orthorhombic Cu2LuO2SScSe (#44)
functional: PBEsol
remark: doubtful: the cell and its end members may not have kept one structure
energy of mixing ΔE_mix (reference states: LuScCu2O2Se2 and LuScCu2O2S2, both in space group P4mm): 5.483 meV atom⁻¹